{"formula": "decomposition of surface-bound CH₃CNH to surface-bound CH₂CNH and hydrogen adatom on Rh(111)", "xc": "r2SCAN+rVV10//rev-vdW-DF2", "remark": "not checked against measurements; the slab's lower magnetic state isn't used", "reaction energy at infinite separation of the adsorbed species [eV]": 0.08}
{"formula": "decomposition of surface-bound SiH₂ to surface-bound SiH and hydrogen adatom on Cu(111)", "xc": "RPBE//rev-vdW-DF2", "remark": "not checked against measurements", "reaction energy at infinite separation of the adsorbed species [eV]": -0.03}
{"formula": "CH₂NH₂* → CH₂* + NH₂* on Al/Ir-terminated IrAl(110)", "xc": "RPBE//rev-vdW-DF2", "remark": "not checked against measurements", "reaction energy at infinite separation of the adsorbed species [eV]": 0.22}
{"formula": "decomposition of surface-bound NH₂N to surface-bound NHN and hydrogen adatom on Ir(211)", "xc": "r2SCAN+rVV10//rev-vdW-DF2", "remark": "not checked against measurements", "reaction energy at infinite separation of the adsorbed species [eV]": -0.43}